r2SCAN+U gives Y$_{11}$W$_{12}$O$_{45}$(BO$_3$) in Cm a density of 7.17 g/cm³ and an energy above competing phases of 78 meV/atom.

r2SCAN+D4 predicts that Ta6Nb4O22BrF3 in P1 has a density of 5.95 g/cm³, an energy above competing phases of 83 meV/atom and a states at Fermi level of 0.19 per eV per atom.

DFT (r2SCAN) predicts that TaPd$_{12}$ in Im$\bar{3}$ has a density of 11.89 g/cm³, an energy above competing phases of 97 meV/atom, a cohesive energy of 4.52 eV/atom and a states at Fermi level of 1.15 per eV per atom.

DFT (r2SCAN) gives Pd3Pt3Sn2Si in P-62m a density of 13.23 g/cm³ and an energy above competing phases of 17 meV/atom.